We ran r2SCAN+U on diiron trioxide (Fe2O3) in C2/m and found that its enthalpy of formation is -1.65 eV atom⁻¹. Experiment gives Fe2O3 (R-3c) a formation enthalpy of -825 kJ/mol (dehydrated at 400 C). We ran DFT-r2SCAN on C2 Ti2 V1 in C2/m and found that its cell volume per atom is 11.4 Å³/atom.